r2SCAN with a full core hole run on a-InGaZnO4, O atom (neighbours Ga at 1.82 Å (which has 4 O), Zn at 1.91 Å (4 O), In at 2.27 Å (6 O); 1.47 Å from the defect) at an O vacancy (charge +2; the missing O was bonded to 1 In and 2 Ga; nearest metals Ga at 1.9 Å, Ga at 2.2 Å, In at 2.3 Å, Zn at 2.8 Å and Zn at 2.9 Å), broadened by 1 eV, energy scale aligned to the experimental peak of ZnO (remark: not checked against measurements; a learned potential made the glass) finished: O K-edge absorption cross section at the 1st of 3 peaks = 0.99 Mb, σ_peak (O K-edge, 2nd of 3 peaks) = 0.82 Mb, photoabsorption cross-section σ at the 3rd of 3 O K-edge peaks = 0.50 Mb